DFT results

tetragonal Ni2Zn3 in P4/m; PET-OMATPES, in a cluster expansion on structures that the potential relaxed and DFT didn't; ordering energy by a learned potential's cluster expansion 79 meV per atom
tetragonal Al2BaIn2 in I4/mmm, pair: Al In; PET-MAD, in a cluster expansion on structures that the potential relaxed and DFT didn't; ordering energy by a learned potential's cluster expansion 3 meV per atom
hexagonal Al3Ba4BiKZn2 in P-6m2, pair: Al Zn; PET-MAD, in a cluster expansion on structures that the potential relaxed and DFT didn't; ordering energy by a learned potential's cluster expansion 11 meV per atom
rhombohedral Sb3Sn4 in R-3m, pair: Sb Sn; PET-MAD, in a cluster expansion on structures that the potential relaxed and DFT didn't; ordering energy by a learned potential's cluster expansion 59 meV per atom